monoclinic hafnium oxide, (Mg_Hf + S_O) complex, charge -1, spin 1/2, on the O site with 3 Hf at a mean 2.08 Å, about C1 symmetry, nucleus: O with 4 Hf at 2.14 to 2.23 Å, 2.9 Å from the atom with the most spin | HSE06 hybrid DFT (remark: this charge is never the stable one) | principal ¹⁷O hyperfine value (smallest in size) -5.24 MHz | principal ¹⁷O hyperfine value (middle in size) -5.27 MHz | principal ¹⁷O hyperfine value (largest in size) -19.3 MHz | core-polarization part of the isotropic ¹⁷O hyperfine coupling 3.73 MHz